Computed values

We ran DFT-r2SCAN on C on O's site next to interstitial Cu in α-quartz SiO2 in P3221 (charge 0, C1 symmetry) and found that its ⟨d(C–Si)⟩ over 2 Si neighbors of the defect C is 1.759 Å and its total spin moment m<sub>spin</sub> is 1 Bohr magnetons.

We ran PBEsol at r²SCAN's lattice on the complex formed by a germanium substitutional on silicon and a carbon substitutional on nitrogen in beta-Si<sub>3</sub>N<sub>4</sub> (defect charge -1, C1 point symmetry) and found that its ⟨d(C–Si)⟩ over 2 Si neighbors of the defect C is 1.734 Å.

We ran DFT-r2SCAN on the complex formed by the carbon interstitial and gallium at a substitutional site in diamond cubic Si in Fd-3m (orthorhombic C_2v center, charge q = 0) and found that its average distance between the defect C and its 2 neighbouring Si atoms in a supercell of 64 lattice sites sampled at a single k-point is 1.814 Å and its total spin moment m<sub>spin</sub> is 1 Bohr magnetons.